* reaction Ti(N(CH3)2)(Cp)* → Ti(Cp)* + N(CH3)2* on N/Ti-terminated TiN(100): harmonic transition-state theory on rev-vdW-DF2 (remark: this method missed its lab check on barriers; the saddle has no imaginary mode on a rigid slab) decadic logarithm of the forward rate coefficient in s⁻¹ at 200 °C -5.5, decadic logarithm of the forward rate coefficient in s⁻¹ at 300 °C -2.2, decadic logarithm of the forward rate coefficient in s⁻¹ at 400 °C 0.2, log10 of the reverse reaction rate per site in s⁻¹ at unit coverages and 300 °C 10.0
* amorphous In-Ga-O with In:Ga = 3:1, O atom (bonded to 4 In and 1 Ga; 2.63 Å from the defect) at interstitial H (charge -1; as H on metal; nearest metals Ga at 1.7 Å, In at 1.7 Å, Ga at 2.6 Å, In at 2.9 Å and In at 3.4 Å): HSE06 on r²SCAN geometries (remark: such values missed their lab check; a learned potential made the glass; usually not the lowest form at this charge; includes a lasting rearrangement of the glass) nuclear quadrupole coupling constant C_Q of ¹⁷O 1.89 MHz
* SiO2 (amorphous), reaction Si-O + H2O → Si-OH + H-O of one molecule with one Si-O bond, at one 1.63 Å bond picked as typical, with the attacked Si bonded to 4 O, and the leaving O to 2 Si at an angle of 142° to the bond: PBE0-D3(BJ) on r²SCAN+rVV10 geometries (remark: a learned potential made the glass) calculated Γ-point band gap of the cell before the molecule is introduced 8.30 eV, calculated zone-centre energy gap of the cell before the neighbouring molecule reacts 7.79 eV, calculated zone-centre energy gap of the cell at the reaction's saddle point 7.91 eV, calculated HOMO–LUMO gap of the product cell at Γ 8.16 eV
* beta-trisilicon tetranitride [P6_3/m], point defect Mg_Si, charge 0, Cs symmetry, local vibrational mode: the 5th highest of 6, mostly of atoms other than the defect's Mg, in a phonon gap: DFT (r2SCAN) (remark: its lab check passed, but had no case like this; a nearby empty level may soften the modes too much) Δω_harm (²⁴Mg → ²⁶Mg at the defect Mg) -3.5 1/cm, change in harmonic vibrational frequency upon ¹⁵N labeling of one ¹⁴N located 1.92 Å from the Mg of the defect -15.0 1/cm
* magnesium at the asymmetric Σ9 (111)/(-1-15)[1-10] tilt boundary in face-centered cubic copper, substituting for Cu 3.4 Å from the boundary plane, one solute atom per 1.00 nm²: DFT (r2SCAN) (remark: this method missed its lab check) segregation energy ΔE_seg from a bulk Cu substitutional site (negative if bound) -0.20 eV
* gas-phase dissociative ionization e⁻ + RhCp(cod) → RhCp⁺ + cod + 2 e⁻, cod: 1,5-cyclooctadiene: PBE0-D3(BJ)//ωB97X-D3(BJ) (remark: not checked against measurements) thermodynamic threshold (T = 0 K) 10.16 eV
* amorphous InGaZnO4 with 6.9 OH per nm², reaction O-H* + Ru(tmm)(CO)3 → O-Ru(CO)3(tmm·H)* (Ru(tmm)(CO)3 = tricarbonyl(trimethylenemethane)ruthenium), 1.16 nm² cell: optB88-vdW//r²SCAN+rVV10 (remark: not checked against measurements; one patch of a glass that a learned potential made; the slab has a lower form) reaction energy from the separated reactants to the adsorbed products -0.88 eV
* Cl-adsorbed GaAs(110) (θ = 1.5 Cl/nm², initially adsorbate-free surface), removal of one surface atom as GaCl(g), 1.35 nm² cell: rev-vdW-DF2//r²SCAN+rVV10 (remark: not checked against measurements; an upper bound) E_rem, lowest value among the sites found, any ligands sourced from the surface 1.93 eV
* dissociative electron attachment to gas-phase BaO yielding O⁻ and Ba: ωB97M-V//ωB97X-D3(BJ) (remark: not checked against measurements) thermodynamic threshold (T = 0 K) 4.07 eV
* niobium diboride (NbB2) [P6/mmm], interstitial copper diffusion: DFT (r2SCAN) (remark: not checked against measurements; the ideal crystal is unstable in this method) migration energy in the (001) plane 2.82 eV, activation energy for migration in three dimensions 2.94 eV, transition-state solution energy of Cu, highest saddle, vs. elemental bulk Cu 8.86 eV, E_int − E_min, with E_int for the true interstitial and E_min for the lowest-energy form, on a host site 2.63 eV, migration barrier for purely interstitial diffusion, without occupying a host lattice site 0.19 eV
* amorphous 2:1:1 indium-gallium-zinc oxide, O atom (bonded to 2 In and 2 Zn; to 3 In and 1 Zn without the defect; 3.01 Å from the defect) at an O vacancy holding two H (charge 0; as two H on metals; the missing O was bonded to 3 In and 1 Zn; nearest metals In at 2.0 Å, In at 2.2 Å, In at 2.3 Å, Zn at 3.1 Å and Ga at 3.6 Å): DFT (r2SCAN) (remark: such values missed their lab check; a learned potential made the glass) nuclear quadrupole coupling constant C_Q of ¹⁷O -2.69 MHz, electric field gradient asymmetry parameter 0.48
* the reaction Mo(N(CH3)2)3(NH3)* → Mo(N(CH3)2)3* + NH3* on Mo/N-terminated β-Mo2N(001): harmonic transition-state theory on optB88-vdW//rev-vdW-DF2 (remark: the same calculation in rev-vdW-DF2 missed its lab check on barriers) decadic logarithm of the forward rate coefficient in s⁻¹ at 200 °C 6.5, decadic logarithm of the forward rate coefficient in s⁻¹ at 300 °C 7.7, decadic logarithm of the forward rate coefficient in s⁻¹ at 400 °C 8.6
* gas-phase ion-pair formation e⁻ + ZnEt(nBu) → Zn(nBu)⁺ + C2H5⁻ + e⁻: PBE0-D3(BJ)//ωB97X-D3(BJ) (remark: not checked against measurements) thermodynamic threshold (T = 0 K) 9.83 eV
* Mo at the Σ5 (001) twist grain boundary in fcc Rh, one solute atom per 0.72 nm²: DFT (PBEsol) (remark: the same calculation in r2SCAN missed its lab check) minimum segregation energy over all sites, relative to a substitutional site in bulk Rh (negative if bound) -0.17 eV
* germanium-doped tetragonal ZrO2 (P42/nmc) at 6.25% cation substitution, dopants stacked in consecutive adjacent cation planes normal to the polar structure's b axis, stress-free, Zr30Ge2O64 cell: r²SCAN+rVV10 average Born effective charge of Ge 3.79 e, average Born effective charge of Zr 5.44 e, average Born effective charge of O -2.67 e
* bare (110) face of tungsten, reaction C11H19O2* + H2O → Hthd + OH* at a full inhibitor layer of 2,2,6,6-tetramethyl-3,5-heptanedione (enol) (bound by Hthd → C11H19O2* + ½ H2; 1.3 per nm²), 1.48 nm² cell, gas at 10 Pa: transition-state theory on rev-vdW-DF2//r²SCAN+rVV10 (remark: r2SCAN+rVV10 missed its lab check on layers' densities and losses) E_a,des of the gaseous product at 250 °C (Arrhenius) 2.42 eV, log10[k_des(product) (s⁻¹)] at 250 °C -2.0
* amorphous indium-gallium-zinc oxide with a cation ratio of In:Ga:Zn = 5:1:6: TASK (remark: a learned potential made the glass; this method's gaps are too narrow, to judge by measurements; larger cells give narrower gaps) calculated band gap counting localized tail states as band states 1.98 eV
* pristine MgO(100), surface Mg atom (bonded to 5 O, and to O of the adsorbate; 0.1 Å above the adsorbate-free surface's top heavy atom; one of 2 alike) beside intact adsorbed CO2, coverage 0.71 per nm²: HSE06 ΔSCF on r²SCAN+rVV10 geometries (remark: its calibration, in a metal, may not carry over) Mg 2p3/2 binding energy (referenced to the vacuum level of the adsorbate-free surface, calibrated to one measured line) 54.00 eV
* SiH3N(CH3)2 adsorbed on Ru/Si-terminated CsCl-type RuSi(110): rev-vdW-DF2 (remark: this method missed its lab check on binding energies) Gibbs free energy change on adsorption (harmonic) at 200 °C and 10 Pa -0.66 eV, Gibbs free energy change on adsorption (harmonic) at 300 °C and 10 Pa -0.36 eV, Gibbs free energy change on adsorption (harmonic) at 400 °C and 10 Pa -0.07 eV
* the gas-phase reaction GeMe3F → GeMe3 + F: PBE0-D3(BJ) bond-breaking enthalpy at 298 K 545.0 kJ mol⁻¹, ΔS_rxn at 298 K and 1 bar 141 J/(mol K)
* CH2C(N)NH(ads) → CH2C(N)N(ads) + H(ads) on NiSi(111) with mixed Ni/Si termination: rev-vdW-DF2 (remark: this method missed its lab check; the surface itself rearranges) activation energy from the adsorbed reactant 1.47 eV
* bare TiN(100) vs. amorphous SiO2 (4.1 OH nm⁻²), initial uptake of HfCl4 after the inhibitor (dimethylamino)trimethylsilane (100 Pa; a full layer wherever it stays), precursor at 10 Pa: transition-state theory on optB88-vdW//r²SCAN+rVV10 (no better than guessing on published processes) (remark: r2SCAN+rVV10 missed its lab check on sticking probabilities; first steps on ideal surfaces, not a film's selectivity; one patch of a glass that a learned potential made; the slab has a lower form; this approach missed its lab check on selectivity; uptake on SiO2 may be too high; uptake on TiN(100) may be too high) log10 of the uptake rate ratio, TiN(100) versus SiO2, 150 °C 12.7, log10 of the uptake rate ratio, TiN(100) versus SiO2, 250 °C 11.2
* gaseous Se(CF3)Cl, name: chloro(trifluoromethyl)selenium: binary-encounter-Bethe (BEB) theory on Hartree-Fock orbitals with an ωB97M-V threshold (remark: not checked against measurements) Maxwellian-averaged ionization rate coefficient at an electron temperature of 2 eV 2e-16 m³/s, Maxwellian-averaged ionization rate coefficient at an electron temperature of 3 eV 1.6e-15 m³/s, Maxwellian-averaged ionization rate coefficient at an electron temperature of 5 eV 1.1e-14 m³/s, Maxwellian-averaged ionization rate coefficient at an electron temperature of 10 eV 6.1e-14 m³/s
* amorphous Al2O3 film surface with an areal OH density of 7.2/nm², reaction O-H* + MoO2Cl2 → O-MoO2Cl* + HCl at a full inhibitor layer of dichlorodimethylsilane (bound by SiMe2Cl2 + H* → SiC2H6Cl* + HCl; 3.6 per nm²), 1.11 nm² cell: r²SCAN+rVV10 (remark: not checked against measurements; one patch of a glass that a learned potential made; the slab has a lower form) energy of the transition state with respect to the separated reactants 1.92 eV, energy barrier with respect to the adsorbed state 2.36 eV, reaction energy from the separated reactants to the adsorbed products 1.63 eV, reaction energy to the fully separated products, referenced to the separated reactants 0.90 eV